Calculated properties

Crystal & Case & Method & Remark & Adiabatic ionization energy [eV] & Vertical electron affinity [eV] & Adiabatic electron affinity (EA_a) [eV] & Negative-ion vertical detachment energy [eV] \\
\hline
gaseous ZnCl2(py) & name: dichloro(pyridine)zinc & r2SCAN-D4//ωB97X-D3(BJ) & not checked against measurements & 9.29 & 0.68 & 1.18 & 1.45 \\